DFT results

elemental silicon (Si), Ta interstitial (Ta(i)), charge +2, spin 3/2, about Td symmetry, nucleus: Si with 4 Si at 2.35 to 2.36 Å, 5.96 Å from the atom with the most spin, mean of 12 alike
functional: DD-PBE0 on HSE06 geometries
remark: sensitive to the k-mesh; the isotropic part lacks core polarization
Si-29 contact hyperfine constant: -2.37 MHz
²⁹Si anisotropic hyperfine parameter b (with A∥ = a + 2b): -0.39 MHz